RuCu2O5 in I4mm, -2.4% biaxial strain in the (001) plane; mBEEF; density of states within about 0.2 eV of the Fermi energy: 0.215 states/eV per atom
C₆H₁₄N₂Te₁₀ in P1̄, #2, -2.4% strain along the [100] axis, no transverse cell relaxation; HSE06+D3(BJ); theoretical VBM–CBM gap: 1.2 eV
Ag2InAsS4 in Fmm2; DFT-PBEsol; cell volume per atom: 22 Å3/atom
Cs1 H4 Rb1 Sr1 in Cmcm, #63, in the CsRbCaH₄ lattice; hybrid DFT (HSE06); theoretical VBM–CBM gap: 3.8 eV
Lu1 S4 Te2 Y3 in P1̄, #2, P1̄ ordering, 43% unlike pairs; PET-OMAD-S+D3(BJ) (machine-learned potential); transverse elastic wave velocity in the polycrystal: 2.180 km/s; elastic Debye temperature θD: 239.6 K
Br1 Cl2 Cu1 I1 Rb2 in Amm2, #38; DFT (r2SCAN) (remark: not the ground state); enthalpy of formation: -1.5 eV/atom
C1 Ge1 Si6 Sn4 in P1, #1, at 6 GPa; DFT-PBEsol; density of states within about 0.4 eV of the Fermi energy: 0.109 states/eV per atom
CHI₃ in P6₃, #173, at 3 GPa; HSE06+D3; cell volume per atom: 25 Å3/atom